Formula; Space group; Functional; Result
RbCuTeBr₆; C2; r2SCAN+rVV10 shifted to the HSE06 gap; "calculated E_onset − E_g 0.05 eV; direct optical absorption onset E_onset at 10 μm⁻¹ 2.42 eV; absorption coefficient at 589 nm from direct transitions 0.00 per μm; ideal solar cell efficiency for a 0.5 μm thick absorber with direct absorption only 14.5 %"
CaAg₂RhF₈; P2/m; r²SCAN; "Drude plasma energy ħΩ_p 0.71 eV; rms band velocity at the Fermi level 0.98 ×10⁵ m/s; ρλ 111 ×10⁻¹⁶ Ω m²; ω_p,min 0.43 eV; Drude plasma energy (maximum over directions) 0.97 eV; best-axis ρλ 72.8 ×10⁻¹⁶ Ω m²"
ordered Rb₀.₅K₀.₅AlCl₄; R3̄; r2SCAN+rVV10; effective mass of electrons 0.44 m₀
C26H22N4O4; P-1; HSE; "calculated minimum direct energy gap 3.05 eV; calculated band gap in the presence of spin-orbit coupling 2.90 eV"